Within PBEsol+D3, monoclinic Ag2Au2Sn (Cm) (remark: doubtful: it includes the strain energy of another functional's geometry) is found to have an energy of mixing ΔE_mix (reference states: Ag4Sn and Au4Sn, both in space group I4/m) of -34.24 meV per atom.